Calculated properties

Compound; Space group; Theory; Result
intermetallic ScNi9Zn2; P4/mmm; r²SCAN; "colour CIELAB (L*) 84; colour CIELAB (a*) 1; colour CIELAB (b*) 8; colour CIELAB (C*) 8"
intermetallic Ag2Au6Sn; C2/m; r²SCAN; "permittivity at 633 nm (ε1) -16; permittivity at 633 nm (ε2) 11"
sodium barium cobalt fluoride (NaBaCoF6); P21/c; r2SCAN+U; volume 14.8 Å³ per atom
palladium iridium oxide (PdIrO4); P2/m; r²SCAN; "plasma frequency 1.70 eV; rms Fermi velocity 2.66 ×10⁵ m/s; resistivity times mean free path 50.3 ×10⁻¹⁶ Ω m²; lowest plasma frequency 0.59 eV; highest plasma frequency 2.22 eV; resistivity times mean free path along best axis 32.3 ×10⁻¹⁶ Ω m²"
intermetallic ScMn6Fe6; Immm; r²SCAN; "field gradient Vzz (Sc) 0.55 ×10²¹ V/m²; field gradient's asymmetry (Sc) 0.91; quadrupole coupling size (Sc) 2.91 MHz; highest NQR line (Sc) 0.569 MHz"
rubidium indium molybdenum fluoride (Rb2InMoF6); Fm-3m; HSE06; sizes of the largest moments within atomic spheres (Mo) 1.74 μB
NaAu(CN3S2)2·3H2O; P-1; r2SCAN+rVV10; energy of formation -0.33 eV per atom
sodium tin phosphide (NaSnP); P63mc; r2SCAN+rVV10; volume 25.1 Å³ per atom
intermetallic Ti5GaSn3; P63/mcm; r²SCAN; "electrons per atom (filled shells, Ti 3d) 3.0; band centre from the Fermi level (filled shells, Ti 3d) -1.40 eV; electrons per atom (filled shells, Ga 4s) 1.2; band centre from the Fermi level (filled shells, Ga 4s) -6.71 eV; electrons per atom (filled shells, Ga 4p) 2.3; band centre from the Fermi level (filled shells, Ga 4p) -3.22 eV"
Ti3BTe; P21/m; r²SCAN; resistivity times mean free path along worst axis 26.7 ×10⁻¹⁶ Ω m²
LaMgAuSn; F-43m; r²SCAN; "wavelength (dip in reflectance) 420 nm; reflectance (dip in reflectance) 51 %"
potassium sodium iridium fluoride (KNaIrF6); P312; r²SCAN; energy of formation -2.37 eV per atom
lanthanum scandium antimonide (LaScSb); I4/mmm; r2SCAN+rVV10; "states at the Fermi level per eV per atom of its element (La 5d) 0.88; states at the Fermi level per eV per atom of its element (La 4f) 0.073; states at the Fermi level per eV per atom of its element (Sc 3d) 0.87; states at the Fermi level per eV per atom of its element (Sb 5s) 0.006; states at the Fermi level per eV per atom of its element (Sb 5p) 0.056"
Ag6Cl5F; C2/m; r2SCAN shifted to the HSE06 gap; "refractive index at long wavelengths 2.06; electronic permittivity 4.26; refractive index at 589 nm 2.13; birefringence at long wavelengths 0.002; birefringence at 589 nm 0.002; onset of direct absorption at 1 per μm 3.87 eV"
CdRaOTe; P63mc; r2SCAN+rVV10; "electron mass (in the ab plane) 0.17 m_e; electron mass (along c) 0.28 m_e"
V3O4F2; Pc; r2SCAN+U shifted to the HSE06 gap; "theoretical onset above band gap 0.06 eV; onset of direct absorption at 10 per μm 1.94 eV; direct absorption at 589 nm 27 per μm; efficiency of an ideal solar cell 0.5 μm thick by direct absorption 25.1 %"